{"formula": "the aqueous cleavage of the Si-Si bond of SiH3-SiH3 (a cluster model of silicon) by HF with H3O⁺", "case": "3 further explicit waters, etchant at 1 mol/L, its parts already together, direct path with no adduct", "xc": "ωB97M-V/SMD//B3LYP-D4", "remark": "this method missed its lab check", "gas-phase electronic part of the Gibbs energy barrier at 25 °C [kJ/mol]": 181.2, "continuum solvation part of the Gibbs energy barrier at 25 °C [kJ/mol]": -102.4, "zero-point part of the Gibbs energy barrier at 25 °C [kJ/mol]": 9.7, "thermal enthalpy part of the Gibbs energy barrier at 25 °C [kJ/mol]": 0.8, "entropic (-TΔS) part of the Gibbs energy barrier at 25 °C [kJ/mol]": 45.2}
{"formula": "anosovite-type Ta3N5", "case": "boron at the nitrogen position, at the 4c position, 4 × Ta at ⟨d⟩ = 2.14 Å", "xc": "r2SCAN with HSE06 band edges", "remark": "a lower state may be missing; a further charge may be stable", "highest stable charge [e]": 6}
{"formula": "ring-opening reaction of cyclo[C(CCH)CCCHCH]* to adsorbed CHCC(C)CHCHC over Ir(211)", "xc": "RPBE//rev-vdW-DF2", "activation barrier from the adsorbed reactant [eV]": 0.91}
{"formula": "gaseous C6F5", "case": "name: pentafluorophenyl radical", "xc": "ωB97M-V//ωB97X-D3(BJ)", "C 2p share of the extra electron's orbital in the relaxed anion [%]": 69, "C 2s share of the extra electron's orbital in the relaxed anion [%]": 21, "F 2p share of the extra electron's orbital in the relaxed anion [%]": 5, "share of the extra electron's orbital in the relaxed anion that lies outside the free atoms' occupied shells [%]": 4, "root-mean-square radius of the extra electron's orbital in the relaxed anion [Å]": 1.4}
{"formula": "polar Pca2₁ phase of ZrO2 with 3.12 cat.% Ge", "case": "fully relaxed at zero stress, one Zr31GeO64 special quasirandom structure, uniform switching path that exchanges the polar and spacer layers", "xc": "HSE06 on r2SCAN+rVV10 geometries", "remark": "not checked against measurements", "switching barrier [meV per formula unit]": 26.9}
{"formula": "model SiOCH: methylated a-SiO2, 2.8 Si-CH3 nm⁻², 1.4 OH nm⁻²", "case": "reaction acetone → C3H6O(CH3)* (in which the surface's Si-C bond parts, with what it took from the surface in brackets), in-plane cell area 1.45 nm², pressure of the gas 10 Pa", "xc": "transition-state theory on ωB97M-V//r2SCAN+rVV10", "remark": "r2SCAN+rVV10 missed its lab check on sticking probabilities; one patch of a glass that a learned potential made; the slab may have a lower form; with estimated vibrations", "log10 of the net rate per site in s⁻¹, ignoring competing reactions (150 °C)": -29.0, "log10 of the net rate per site in s⁻¹, ignoring competing reactions (250 °C)": -23.6, "log10 of the net rate per site in s⁻¹, ignoring competing reactions (350 °C)": -19.9, "log10 of the net rate per site in s⁻¹, ignoring competing reactions (450 °C)": -17.2}
{"formula": "otherwise clean Si(001)-2×1 in which one Ge atom sits in the nearest like top site that has no bond to the site", "case": "reaction Cl* + H* → HCl(g) (recombinative desorption) at the two atoms of one dimer (Si-Cl and Si-H), 2.36 nm² supercell", "xc": "HSE06-D3(BJ)//r2SCAN+rVV10", "remark": "not checked against measurements", "reaction energy (to the separated products) [eV]": 2.83}
{"formula": "zinc-blende CdTe", "sg": "F-43m, No. 216", "case": "zinc at the cadmium position, charge state 0, 1×10²⁰ defects per cm³", "xc": "PBEsol (partly with r2SCAN force constants) + T-matrix and Boltzmann transport", "remark": "the same calculation in r2SCAN missed its lab check; a lower structure may have been missed; this charge state may not be the stable one", "reduction of the lattice thermal conductivity at 300 K [%]": 8.9, "added thermal resistivity at 300 K [m K/kW]": 16}
{"formula": "gas-phase dissociation AlMeEt → AlMe + C2H5", "xc": "PBE0-D3(BJ)//ωB97X-D3(BJ)", "remark": "not checked against measurements", "bond dissociation energy at 0 K [eV]": 1.71}
{"formula": "amorphous Al2SiO5", "case": "one He atom, at one cell's bottleneck, in a ring of 2 Al, 3 Si and 5 O atoms, centred 1.67 Å from the nearest atom of the undisturbed glass, closest contact He to O 2.08 Å", "xc": "PBE0-D3(BJ) on r2SCAN+rVV10 geometries", "remark": "not checked against measurements; a learned potential made the glass", "barrier to permeation (highest point of the easiest path through the glass, relative to the free gas) [eV]": 0.92, "barrier to diffusion (highest point of the easiest path through the glass, relative to the lowest site) [eV]": 0.86}
{"formula": "the reaction MoCp(CO)2(NO)(g) + 6 O2(g) → Mo(s) + 7 CO2(g) + 5/2 H2(g) + NO(g)", "xc": "ωB97M(2) with measured sublimation enthalpies", "remark": "the same calculation in ωB97M-V missed its lab check", "reaction enthalpy at 298 K [eV]": -24.60}
{"formula": "Cu (111), bare", "case": "reaction HfI4 → HfI3* + I*, surface cell area 0.88 nm²", "xc": "rev-vdW-DF2//r2SCAN+rVV10", "remark": "r2SCAN+rVV10 missed its lab check on barriers", "activation barrier (from the adsorbed state) [eV]": 0.16, "transition-state energy (relative to the separated reactants) [eV]": -1.97}
{"formula": "(0001) surface of β-Si3N4 covered by 6.0 NH2 and 6.0 NH per nm²", "case": "reaction N-HfCl3* + NH3 → N-HfCl2(NH2)* + HCl (co-reactant's ligand exchange; following N-H* + HfCl4 → N-HfCl3* + HCl; the grafted Hf is bonded to one N and three NH2 of the surface), 1.50 nm² supercell", "xc": "ωB97M-V//r2SCAN+rVV10", "remark": "r2SCAN+rVV10 missed its lab check on barriers", "activation barrier (from the adsorbed state) [eV]": 1.33, "transition-state energy (relative to the separated reactants) [eV]": 0.83, "reverse barrier (from an intermediate) [eV]": 0.98, "overall barrier (largest rise from any state to a later one, desorption included) [eV]": 1.71}
{"formula": "hybrid organosilica glass (SiCOH) with CH2 substituted for one in four bridging oxygens (simulation cell Si32C16O48H32)", "case": "one NH3 molecule, lowest-energy solute site in one amorphous cell, centred 2.43 Å from the nearest atom of the solute-free host, minimum solute–host separation r(H–O) = 2.31 Å", "xc": "PBE0-D3(BJ) on r2SCAN+rVV10 geometries", "remark": "not checked against measurements; the glass is a bond-switching model", "solution energy (from the free gas, negative if bound) [eV]": -0.50}
{"formula": "HfO2", "case": "O recoil, monoclinic baddeleyite, a < b < c, β = 99°, PKA coordinated by 4 Hf, 192-atom supercell at 0 K, recoil direction about 3° from [-100] and 43° from the direction to a bonded neighbor, impact parameter 1.2 Å to the O atom 2.2 Å ahead", "xc": "r2SCAN molecular dynamics", "remark": "this method missed its lab check in oxides; may be off, as a trajectory didn't conserve energy well; from the kinematics of one head-on collision with a free atom", "minimum Xe ion energy to give the threshold recoil (for any lasting damage) [eV]": 50.9, "minimum electron energy to give the threshold recoil (for any lasting damage) [keV]": 128}
{"formula": "AuAl", "sg": "P2_1/m, No. 11", "case": "r2SCAN-relaxed structure, b < a < c", "xc": "DFT-r2SCAN", "mean Fermi velocity [×10⁵ m/s]": 11.8}
{"formula": "C54 TiSi2", "case": "titanium monovacancy", "xc": "DFT-r2SCAN", "remark": "not checked against measurements", "lowest principal value of the elastic dipole (positive if it expands the crystal) [eV]": -5.5, "middle principal value of the elastic dipole (positive if it expands the crystal) [eV]": -1.8, "highest principal value of the elastic dipole (positive if it expands the crystal) [eV]": -1.7}
{"formula": "Ge(100)-(2×1):H with one H bonded to each Ge of every dimer", "case": "band of the N-C stretch of CH3 bonded to N (mixed with the C-C stretch of CH3 bonded to C; skeletal bend at Hf bonded to Ge and three N; the lower in wavenumber of 2 such; 3 modes per cell) at the reacting site after the step Ge-H* + Hf(NEtMe)4 → Ge-Hf(NEtMe)3* + HNEtMe, 1.3 nm² surface cell", "xc": "DFT-PBEsol", "remark": "not checked against measurements; the product may have lower forms", "infrared intensity (per cell, field normal to the surface) [km/mol]": 15}
{"formula": "amorphous InGaZnO_x (In/Ga/Zn molar ratio 3/1/1)", "case": "O atom (neighbours In at 2.06 Å (which has 6 O), In at 2.15 Å (5 O), In at 2.19 Å (5 O)), melt-quench model no. 2, without defects, 1 eV smearing, energy calibration from the experimental ZnO peak position", "xc": "r2SCAN with a full core hole", "remark": "not checked against measurements; a learned potential made the glass", "peak cross-section of the O K-edge absorption (1st of 3 peaks) [Mb]": 1.10, "peak cross-section of the O K-edge absorption (2nd of 3 peaks) [Mb]": 0.84, "peak cross-section of the O K-edge absorption (3rd of 3 peaks) [Mb]": 0.49}
{"formula": "bare Ru(0001)", "case": "reaction [C5H6O2]H* + Hf(OtBu)4 → [C5H6O2]Hf(OtBu)3* + tBuOH (Hf(OtBu)4 = tetrakis(tert-butoxo)hafnium) at a full inhibitor layer of acetylacetone (enol) (bound by Hacac → C5H7O2* + ½ H2; 2.5 per nm²), 1.57 nm² cell", "xc": "r2SCAN+rVV10", "Bader charge of the reacting H atom at the transition state [e]": 0.64, "Bader charge of the reacting Hf atom at the transition state [e]": 2.66}
{"formula": "amorphous Al2O3 on amorphous In3GaZn2O8", "case": "Al atom (bonded to 5 O at 1.79 to 1.94 Å; 2.3 Å from the defect's centre; 5.5 Å into the amorphous Al2O3 from the interface) at an O vacancy (charge 0; 4.2 Å into the amorphous Al2O3 from the interface) in a stack", "xc": "DFT-HSE06", "remark": "one small model of the interface", "intrinsic-atomic-orbital (IAO) charge of Al (ground state) [e]": 1.25}
{"formula": "pristine (100) surface of TiN", "case": "reaction [C4H9S]* + MoF6 → F* + [C4H9S]MoF5 at a full inhibitor layer of butanethiol (bound by BuSH → C4H9S* + ½ H2; 5.6 per nm²), less one molecule per cell,, in-plane cell area 1.78 nm², pressure of the gas 10 Pa", "xc": "transition-state theory on r2SCAN+rVV10", "remark": "not checked against measurements; from a constrained structure, not a true saddle; the adsorbed precursor is ionized, so this holds only at about one per cell; the products lie above the transition state; the reference layer relaxed to a lower form; the top may be a constrained point on the way into the layer; with estimated vibrations", "log10 of the prefactor of the reaction from the adsorbed state in s⁻¹ (400 °C)": 12.2, "log10 of the rate constant of the reaction from the adsorbed state in s⁻¹ (400 °C)": 10.7}
{"formula": "underdense amorphous InGaZnO4 of density 5.53 g/cm³", "case": "Ga atom (bonded to 4 O; 3.30 Å from the defect) at an O vacancy (charge +2; the missing O was bonded to 2 In, 1 Ga and 1 Zn; nearest metals Zn at 2.2 Å, In at 2.5 Å, In at 2.6 Å, Ga at 3.0 Å and Ga at 3.3 Å)", "xc": "LAK on r2SCAN geometries", "remark": "such values missed their lab check; a learned potential made the glass; includes a lasting rearrangement of the glass", "quadrupole coupling C_Q of ⁷¹Ga [MHz]": -29.6}
{"formula": "the reaction (CH3)3CN* → CH3C(CH2)(CH3)N* + H* on W(110)", "xc": "harmonic transition-state theory on rev-vdW-DF2", "remark": "this method missed its lab check on barriers", "log10 of the forward rate constant in s⁻¹ (200 °C)": 5.2, "log10 of the forward rate constant in s⁻¹ (300 °C)": 6.5, "log10 of the forward rate constant in s⁻¹ (400 °C)": 7.4, "log10 of the backward rate constant in s⁻¹ (300 °C, per site at unit coverages)": 3.3}
{"formula": "aqueous-phase reaction between HF and B(OH)2(NHSiH3) forming SiH3(NH2) and BF(OH)2", "case": "in pure water, 1 M undissociated molecules, continuum solvation only", "xc": "LC-ωPBE-D3(BJ)/SMD//B3LYP-D4", "remark": "ωB97M-V favors borates' fluorination far too much, to judge by measurements; the continuum hydrates HF too weakly", "Gibbs energy of reaction at 25 °C [kJ/mol]": -37.2}
{"formula": "gas-phase reaction GaMe2(iBu) → GaHMe2 + Me2C=CH2", "xc": "ωB97M(2)//PBE0-D3(BJ)", "remark": "the same calculation in ωB97M-V missed its lab check", "activation enthalpy at 298 K (one step) [kJ/mol]": 126.1}
{"formula": "Nb", "sg": "Im-3m", "case": "Zn on Nb's site", "xc": "LAK + defect scattering theory", "residual resistivity in the dilute limit [μΩ cm per at.%]": 4.61}
{"formula": "HfO2/SiO2 on Si(001) (model 2)", "case": "O atom (bonded to 2 Si at 1.61 to 1.63 Å with an angle of 137°; 3.0 Å into the amorphous SiO2 from the SiO2/HfO2 interface nearest the channel's lower face) in a stack", "xc": "PBEsol ΔSCF on HSE06 geometries", "remark": "atoms' shifts narrowly missed their lab check; one small model of the interface", "core-level O 1s binding-energy shift (relative to the mean line inside the amorphous SiO2 on the channel's upper face) [eV]": -0.44, "initial-state part of the O 1s shift (relative to the mean line inside the amorphous SiO2 on the channel's upper face) [eV]": -0.52, "final-state (screening) part of the O 1s shift (relative to the mean line inside the amorphous SiO2 on the channel's upper face) [eV]": 0.08}
{"formula": "reaction Ni(tmeda)(C2H5)Cl* → Ni(tmeda)(C2H4)Cl* + H* on Al/Ni-terminated NiAl(110)", "case": "tmeda: tetramethylethylenediamine", "xc": "harmonic transition-state theory on optB88-vdW//rev-vdW-DF2", "remark": "the same calculation in rev-vdW-DF2 missed its lab check on barriers", "log10 of the forward rate constant in s⁻¹ (200 °C)": -2.6, "log10 of the forward rate constant in s⁻¹ (300 °C)": 0.0, "log10 of the forward rate constant in s⁻¹ (400 °C)": 1.8}
{"formula": "hcp Ru(0001) / Ta-terminated rocksalt TaN(111) (7 atomic planes) / hcp Ru(0001)", "case": "layers named in order from the bottom, domain matching 4:3:4 in surface cells, strain within 0.3%, close-packed rows offset in azimuth by 30° then 30° relative to the preceding layer", "xc": "DFT-r2SCAN", "remark": "an idealized interface", "net Bader charge per area of the lower Ru [e/nm²]": -5.9, "net Bader charge per area of the TaN [e/nm²]": 11.7, "net Bader charge per area of the upper Ru [e/nm²]": -5.8}
{"formula": "Si(100)-(2×1), with one H on each dimer atom", "case": "recoil ejection of Si from the surface, kick along the outward normal to the Si atom, which has 4 Si-Si bonds to the surface and lies 2.61 Å below the highest atom, 1.18 nm² cell at 0 K, one trajectory after a recoil of 12.36 eV", "xc": "r2SCAN molecular dynamics", "magnetic moment within the Si's atomic spheres (at 55.06 fs) [μB]": 0.00, "magnetic moment within the Si's atomic spheres (at 67.73 fs) [μB]": 0.00, "magnetic moment within the Si's atomic spheres (at 83.13 fs) [μB]": 0.33, "magnetic moment within the Si's atomic spheres (at 105.13 fs) [μB]": 0.47, "magnetic moment within the Si's atomic spheres (at 140.33 fs) [μB]": 0.53}
{"formula": "gas-phase EI fragmentation pathway Ni(C2H4)(CO)3 + e⁻ → [Ni(C2H4)(CO)2]⁺ + CO + 2e⁻", "xc": "ωB97M-V//ωB97X-D3(BJ)", "remark": "not checked against measurements; far from the other functionals; the double hybrid and the other functionals disagree", "thermochemical threshold energy at 0 K [eV]": 7.91}